First-principles data

[r2SCAN+SOC] Li2ZnSnSe4 (Pc): S_undoped(900 K) = -330 μV K⁻¹
[HSE06+SOC] Bi3SbTe6 (R-3m): thermopower S (undoped, a direction, 900 K) = -12 μV K⁻¹
[HSE06+SOC] CuAl₃As₂Se₂ (P4̄m2, No. 115): S_undoped(900 K) = -531 μV K⁻¹
[HSE06+SOC] BaCuScTe3 (Cmcm): thermopower S (undoped, a direction, 600 K) = 9 μV K⁻¹, Seebeck coefficient Sb of the undoped material at 300 K = -5 μV K⁻¹, Seebeck coefficient Sb of the undoped material at 600 K = -15 μV K⁻¹, Seebeck coefficient Sb of the undoped material at 900 K = 8 μV K⁻¹
[HSE06+SOC] LaInOSe₂ (P4/nmm, No. 129): c-axis Seebeck coefficient αc (undoped, T = 900 K) = -27 μV K⁻¹
[r2SCAN+SOC] BaSn₂O₃ (C2/c, No. 15): S_undoped(600 K) = -103 μV K⁻¹
[HSE06+SOC] Zr₂InC MAX phase (P6₃/mmc, No. 194): thermopower S (undoped, a direction, 900 K) = 9 μV K⁻¹, c-axis Seebeck coefficient αc (undoped, T = 300 K) = -12 μV K⁻¹
[r2SCAN+SOC] TaNiB₂ (Pnma, No. 62) (remark: The undoped crystal's own electrons and holes change the coefficient by 10 μV/K or more up to 10²¹ per cm³ at 300 K, up to 10²¹ at 600 K and up to 10²¹ at 900 K, and the second set's often at heavier doping and lower temperature too. Those values hang on the overlap, and on giving electrons and holes the same relaxation time. r2SCAN can close a real gap. HSE06 gives these bands no gap): S_undoped(300 K) = 2 μV K⁻¹, S_undoped(900 K) = 2 μV K⁻¹
[HSE06+SOC] Ag2InGaO4 (P-3m1): thermopower S (undoped, a direction, 900 K) = -462 μV K⁻¹, c-axis Seebeck coefficient αc (undoped, T = 900 K) = -771 μV K⁻¹
[r2SCAN+SOC] LaPdScTe3 (P21/m) (remark: The undoped crystal's own electrons and holes change the coefficient by 10 μV/K or more up to 10²⁰ per cm³ at 300 K, up to 10²⁰ at 600 K and up to 10²⁰ at 900 K, and the second set's often at heavier doping and lower temperature too. Those values, of which some even have their sign reversed, hang on the overlap, and on giving electrons and holes the same relaxation time. r2SCAN can close a real gap): intrinsic thermopower along the third most conductive direction at 900 K = 5 μV K⁻¹
[r2SCAN+SOC] ZnSe (R3m): S_undoped(900 K) = -753 μV K⁻¹
[r2SCAN+SOC] hexagonal Sb₂Te (P3̄m1, No. 164) (remark: The undoped crystal's own electrons and holes change the coefficient by 10 μV/K or more up to 10¹⁹ per cm³ at 300 K, up to 10²⁰ at 600 K and up to 10²⁰ at 900 K, and the second set's often at heavier doping and lower temperature too. Those values, of which some even have their sign reversed, hang on the gap, and on giving electrons and holes the same relaxation time. r2SCAN can close a real gap): thermopower S (undoped, a direction, 300 K) = 51 μV K⁻¹, thermopower S (undoped, a direction, 600 K) = 15 μV K⁻¹, thermopower S (undoped, a direction, 900 K) = -11 μV K⁻¹, c-axis Seebeck coefficient αc (undoped, T = 900 K) = -37 μV K⁻¹
[HSE06+SOC] AgRhGeS₄ (Imma, No. 74): thermopower S (undoped, a direction, 900 K) = -499 μV K⁻¹, Seebeck coefficient Sb of the undoped material at 900 K = -440 μV K⁻¹, c-axis Seebeck coefficient αc (undoped, T = 900 K) = -341 μV K⁻¹
[HSE06+SOC] Sb8Te9 (R-3m): thermopower S (undoped, a direction, 300 K) = 41 μV K⁻¹, thermopower S (undoped, a direction, 600 K) = 0 μV K⁻¹, thermopower S (undoped, a direction, 900 K) = -20 μV K⁻¹, c-axis Seebeck coefficient αc (undoped, T = 300 K) = 164 μV K⁻¹
[r2SCAN+SOC] Ge₃Si₁₃ (P1, No. 1) (remark: The undoped crystal's own electrons and holes change the coefficient by 10 μV/K or more up to 10¹⁹ per cm³ at 900 K, and the second set's often at heavier doping and lower temperature too. Those values hang on the gap, and on giving electrons and holes the same relaxation time. r2SCAN usually makes a gap too narrow. HSE06 gives these bands a gap of 1.06 eV): Seebeck coefficient α (undoped, direction of maximum σ, T = 600 K) = -20 μV K⁻¹, Seebeck coefficient α (undoped, direction of maximum σ, T = 900 K) = 4 μV K⁻¹, Seebeck coeff. (intrinsic, 2nd most conductive direction, 900 K) = -6 μV K⁻¹, intrinsic thermopower along the third most conductive direction at 900 K = -11 μV K⁻¹
[r2SCAN+SOC] ZnO (P6₃mc, No. 186) (remark: The undoped crystal's own electrons and holes change the coefficient by 10 μV/K or more up to 10¹⁸ per cm³ at 900 K, and the second set's often at heavier doping and lower temperature too. Those values hang on the gap, and on giving electrons and holes the same relaxation time. r2SCAN usually makes a gap too narrow. HSE06 gives these bands a gap of 2.45 eV): S_undoped(600 K) = -797 μV K⁻¹